Calculated properties

1. Ga4Te3Se (P-3m1), Sb substituting for Te (Sb_Te) (site 3 of 3), 1 in every 18 substituted: PBE+D3(BJ) (remark: doubtful) substitution energy E_sub 1.01 eV
2. ZrMoS4 (P-6m2), P substituting for S (P_S) (next to 3 Zr), 1-in-16 doping, with -1.6% equibiaxial strain parallel to (0001): PBE+D3(BJ) substitution energy E_sub 2.49 eV
3. Mo4Se5Te3 (P3m1), Sb substituting for Se (Sb_Se) (site 2 of 5), 1 in every 15 substituted: PET-MAD-S 1.6+D3(BJ) (machine-learned potential) substitution energy E_sub 1.45 eV
4. PtCuAl4 (I422), Sn substituting for Al (Sn_Al), 1 in every 16 substituted: r2SCAN+rVV10 (remark: doubtful: it includes the strain energy of another functional's geometry) substitution energy E_sub 0.68 eV
5. Ba2SrTi3O9 (Pm), Sc substituting for Ti (site 1 of 2), 1 in 6: PBE substitution energy E_sub 1.34 eV
6. Ti3WAl8 (Amm2), Zr substituting for Ti (Zr_Ti) (site 2 of 3), 1 in every 9 substituted: PBE (remark: doubtful: it includes the strain energy of another functional's geometry) substitution energy E_sub -0.11 eV
7. W3MoS8 (Pmm2), Br substituting for S (Br_S) (site 2 of 4), 1 in every 16 substituted: PW91 (remark: doubtful: it includes the strain energy of another functional's geometry) substitution energy E_sub 1.97 eV
8. Al2AsP (P3m1), Cd substituting for Al (site 5 of 6), 1 in 18: PBE (remark: doubtful: it includes the strain energy of another functional's geometry) substitution energy E_sub 1.65 eV
9. Ge3Si3N8 (Pm), Ga substituting for Ge (Ga_Ge) (site 3 of 3), 1 in every 6 substituted: r²SCAN (remark: doubtful: it includes the strain energy of another functional's geometry) substitution energy E_sub 1.11 eV
10. Hf2TiCN2 (P-3m1), Mn substituting for Ti (Mn_Ti), 1 in every 4 substituted: PBE (remark: doubtful) substitution energy E_sub 3.44 eV
11. ZrSnS4 (P3m1), In substituting for Sn (In_Sn), 1 in every 4 substituted: SevenNet-0+D3(BJ) (machine-learned potential) substitution energy E_sub 0.18 eV
12. W2Mo3Si3 (C2/c), Bi substituting for Si (next to 4 Mo, 2 Si and 4 W), 1 in 12: PBEsol substitution energy E_sub 5.64 eV
13. ThWB4 (Cmmm), Fe substituting for W (Fe_W), 1 in every 4 substituted: r2SCAN+rVV10 (remark: doubtful: it includes the strain energy of another functional's geometry) substitution energy E_sub 0.46 eV
14. Cd3SSe2 (P-3m1), P substituting for S, 1 in 4: LDA substitution energy E_sub 1.94 eV
15. rock salt caesium chloride, Se substituting for Cl (Se_Cl), 1 in every 16 substituted: WC (remark: doubtful: it includes the strain energy of another functional's geometry) substitution energy E_sub 3.49 eV
16. ScSe (scandium monoselenide) (I4/mmm), Br substituting for Se (Br_Se), 1-in-16 doping, with -1.6% equibiaxial strain parallel to (001): PET-OMat-S (machine-learned potential) substitution energy E_sub 1.46 eV
17. Nb6AlSiC4 (P-6m2), B substituting for C (B_C) (site 2 of 2), 1 in every 16 substituted: PBEsol substitution energy E_sub -0.01 eV
18. InGa2AlAs4 (R3m), Zn substituting for Ga (Zn_Ga) (site 1 of 4), 1 in every 12 substituted: r2SCAN+D3(BJ) (remark: doubtful: it includes the strain energy of another functional's geometry) substitution energy E_sub 0.84 eV
19. NbWSe4 (Pmma), As substituting for Se (As_Se) (next to 1 Nb and 2 W), 1 in every 16 substituted: PET-OMat-S (machine-learned potential) (remark: doubtful: it includes the strain energy of another functional's geometry) substitution energy E_sub 1.61 eV
20. GeCSi6 (R3), Sb substituting for Ge (Sb_Ge), 1 in every 4 substituted: PET-MAD-S 1.6 (machine-learned potential) substitution energy E_sub 1.04 eV
21. cubic Laves phase SrPd2, Ag substituting for Pd (Ag_Pd), 1 in every 16 substituted: r²SCAN (remark: doubtful: it includes the strain energy of another functional's geometry) substitution energy E_sub 0.57 eV
22. MgZn5O6 (Cm), Sn substituting for Zn (Sn_Zn) (site 1 of 5), 1 in every 15 substituted: PBEsol substitution energy E_sub 1.35 eV
23. GaVC2 (P1), Sn substituting for Ga (Sn_Ga) (site 5 of 5), 1 in every 10 substituted: PBEsol substitution energy E_sub 0.36 eV
24. Re2Ru3Pd3 (P-1), Au substituting for Ru (Au_Ru) (next to 5 Pd, 3 Re and 4 Ru), 1 in every 12 substituted: PET-OMat-S (machine-learned potential) substitution energy E_sub 0.34 eV